Computed values

r²SCAN run on HfPdSi (space group Pnma) finished: avg. Bader charge (Hf) = 1.64 e, avg. Bader charge (Pd) = -0.97 e, avg. Bader charge (Si) = -0.68 e